DFT results

Compound  Space group  System  Theory  Remark  Formation energy [eV atom⁻¹]  experiment
hafnium zirconium nitride HfZr2N3  P-3m1, no. 164  -  WC  doubtful: it includes the strain energy of another functional's geometry  -1.9  -
BiPbGeTaO6  F-43m, no. 216  -  LAK  doubtful: it includes the strain energy of another functional's geometry  -1.6  -
Sn2Ge3SeTe4  Cm, no. 8  -  GGA-PBE  doubtful: it includes the strain energy of another functional's geometry  -0.2  -
EuRh2SiP  I4/mmm, no. 139  -  PBE+U  -  -0.8  -
intermetallic Sc3V3Bi2  Amm2, no. 38  -  optB88-vdW  doubtful  0.1  -
sodium cobalt zirconium fluoride NaCoZr2F11  C2/m, no. 12  -  GGA-PBE  -  -3.2  -
sodium gold oxide Na3AuO2  R-3c, no. 167  -  GGA-PBE  -  -1.0  -
SiC  P3m1  -  r2SCAN+D3(BJ)  doubtful: it includes the strain energy of another functional's geometry  0.2  SiC (β, cubic, F-43m): formation enthalpy -65.3 kJ/mol (298 K)
Pb2SnSe2Te  Imm2  -  GGA-PBEsol  -  -0.4  -
tantalum vanadium oxide TaVO5  Pmn2_1, no. 31  -  RPBE  doubtful: it includes the strain energy of another functional's geometry  -2.3  -
barium zirconium hafnium oxide Ba3ZrHf2O9  P4/mmm, no. 123  -  r²SCAN  -  -3.7  -
normal spinel Mg2TiO4  -  -  r²SCAN  doubtful: it includes the strain energy of another functional's geometry  -3.2  formation enthalpy -2164 kJ/mol (298 K)
potassium bismuth hafnium oxide KBiHf2O6  Pmm2, no. 25  -  GGA-PBEsol  -  -2.8  -
europium iron carbide EuFeC4  Pbam, no. 55  -  PBE+U  -  0.7  -
Ti3Pt3Ge2Si  C222_1, no. 20  -  GGA-PBE  -  -0.9  -
Tl2As2TiS6  P-3, no. 147  -  PET-MAD-S 1.6 (machine-learned potential)  -  -0.7  -
TaMoAs2Cl2  P-6m2, no. 187  -  PBE+D3(BJ)  -  -0.4  -
C15 CaAl2  Fd-3m  -  rSCAN  doubtful: it includes the strain energy of another functional's geometry  -0.4  formation enthalpy -100 kJ/mol
niobium tungsten sulfide NbWS4  -  nanosheet  GGA-PBEsol  -  -1.0  -
hafnium zirconium niobium oxide HfZr2Nb2O10  R-3m, no. 166  -  GGA-PBE  -  -3.0  -
CdSnO2  Imma  -  SevenNet-0+D3(BJ) (machine-learned potential)  -  -1.2  -
sodium lanthanum titanium oxide NaLaTi2O6  P4/mmm, no. 123  -  GGA-PBEsol  -  -3.1  -
BaSrTiSnO6  P4_2/mmc, no. 131  -  MACE-MPA-0 (machine-learned potential)  -  -2.8  -
zinc mercury sulfide ZnHgS2  P4/mmm, no. 123  -  r²SCAN  -  -0.3  -